Calculated properties

According to HSE06 (partly with r2SCAN force constants) + T-matrix and Boltzmann transport, Sb on B's site in zinc-blende BP (space group F-43m) (charge +1, 1 unpaired electron, no free-carrier scattering, 1e20 defects/cm³) (remark: the same calculation in r2SCAN missed its lab check on dopants that give free carriers; leaves out scattering by the defect's spin or reorientation; from a small supercell, whose images affect the defect strongly) has a loss of lattice thermal conductivity (LTC) at 300 K of 74 % and an increase in thermal resistivity at 300 K of 5.2 m K/kW.
At the PBEsol on HSE06 geometries level, interstitial Sc in diamond cubic Si (space group Fd-3m) (charge +2, spin 1/2, about C3v symmetry, nucleus: Si with 4 Si at 2.36 Å, 4.53 Å from the atom with the most spin, mean of 3 alike) shows a N↑ − N↓ in the atom's Voronoi cell of 0.006 electrons.
According to scalar-relativistic LDA, an isolated pair of neutral Li and Se atoms (lowest electronic state found, head-on collision, by centre-of-mass energy) (remark: not checked against measurements) has a closest-approach distance at 1 eV of 1.484 angstrom, a closest-approach distance at 3 eV of 1.385 angstrom, a closest-approach distance at 10 eV of 1.183 angstrom, a closest-approach distance at 30 eV of 0.923 angstrom, a closest-approach distance at 100 eV of 0.663 angstrom and a closest-approach distance at 300 eV of 0.4656 angstrom.
According to B3LYP-D4/C-PCM, the third transition state in the aqueous oxidation of the Si-Si bond of SiH2(OH)-Si(GeH3)3 (a cluster model of SiGe) by H2O2 (3 further explicit waters, etchant at 1 mol/L, multistep oxidation; at this point: Si-O forms, Si-Si breaks, O-O breaks and 2 H transfers) has a r(Si–Si_leaving) of 2.473 angstrom and an unsigned wavenumber of the imaginary mode of 432 cm⁻¹.
According to RPBE, Mo(110) with Ti on 1/4 of the lattice sites of the first layer (remark: the added element's arrangement is assumed) has a WF of 4.35 eV.
At the rev-vdW-DF2 level, atomic Cl adsorbed on W(110), with half a layer of O in threefold hollows (2×1) (coverage 0.88 per nm²) (remark: not checked against measurements) shows an adsorption energy (negative if bound) of -3.81 eV and a ΔE_ads relative to ½ Cl2(g) of -2.39 eV.
At the transition-state theory on optB88-vdW//r2SCAN+rVV10 level, the reaction Ru(EtCp)* + H2 → RuH* + EtCpH on hydroxylated monoclinic ZrO2(-111), with 4.5 bridging OH per nm², carrying the product of O-H* + Ru(EtCp)2 → O-Ru(EtCp)* + EtCpH (1.33 nm² cell, gas at 10 Pa) (remark: not checked against measurements; a lower path may exist; the precursor's own reaction is doubtful; the product can fall back, so it assumes a further step that takes 1 s) shows a lg(r_net / s⁻¹) per site, competing pathways excluded, T = 150 °C of -11.7, a lg(r_net / s⁻¹) per site, competing pathways excluded, T = 250 °C of -11.3, a lg(r_net / s⁻¹) per site, competing pathways excluded, T = 350 °C of -11.2 and a lg(r_net / s⁻¹) per site, competing pathways excluded, T = 450 °C of -10.4.
At the LAK on r2SCAN geometries level, an O atom (bonded to 2 Ga and 1 Zn; 3.44 Å from the defect) at interstitial H (charge +1; as a hydroxyl; nearest metals Zn at 2.3 Å, In at 2.7 Å, In at 2.7 Å, In at 2.8 Å and Zn at 3.0 Å) in a-InGaZnO4 cooled at a rate of 3 × 10¹² K/s (remark: such values missed their lab check; a learned potential made the glass) shows a ¹⁷O quadrupolar coupling constant C_Q of 4.66 MHz.